Simulation summary

compound & symmetry & system & measured & method & theoretical band gap E$_{g}$ [eV] \\
\hline
rhodium trifluoride (RhF$_{3}$) & #167 & - & - & hybrid DFT (HSE06) & 2.93 \\
cubic potassium tantalate & - & +1.5% biaxial strain in the (110) plane, other dimensions held & unstrained KTaO3 (perovskite, Pm-3m): band gap = 3.6 eV & hybrid DFT (HSE06) & 3.38 \\